Computed values

Formula & Space group & System & Functional & Remark & ⁴⁵Sc quadrupolar coupling constant C_Q [MHz] \\
\hline
monoclinic hafnium oxide & P2₁/c & S-Sc pair (S_O–Sc_Hf), charge 0, spin 1/2, on the O site with 3 Hf at a mean 2.08 Å, about C1 symmetry, nucleus: Sc with 6 O at 2.06 to 2.39 Å and 1 S at 2.41 Å, part of the defect, 2.41 Å from the atom with the most spin & DD-PBE0 on HSE06 geometries & not checked against measurements; this charge is never the stable one & 19.8 \\
AlN (aluminum nitride) & - & B-Sc pair (B_Al–Sc_Al), charge -1, spin 1/2, about C1 symmetry, nucleus: Sc with 5 N at 2.08 to 2.86 Å, part of the defect and with the most spin & r2SCAN on HSE06 geometries & not checked against measurements & -21.2 \\